[r2SCAN+rVV10] a-SiN:H ([H] = 20 at.%, cell composition Si44N62H26), reaction Si-H + HBr → Si-Br + H2 of one molecule with one Si-H bond, at one 1.48 Å bond picked as typical, with the attacked Si bonded to 1 H and 3 N, and the leaving H to 1 Si, in the product (remark: the glass is a bond-switching model): distance from the attacked Si to the molecule's Br = 2.22 Å